DFT results

| Formula | Space group | System | Functional | Gaps to the conduction edge at other points (near k = (0.45, 0, 0.14)) [eV] |
|---|---|---|---|---|
| Zr<sub>0.1</sub>Hf<sub>0.9</sub>O<sub>2</sub> | P2<sub>1</sub>/c, monoclinic | statistically disordered mixed crystal | HSE06 | 5.60 |